DFT results

CuAgF4 (P21/c, #14)
functional: GGA-PBE
cell volume per atom: 14.1 A^3/atom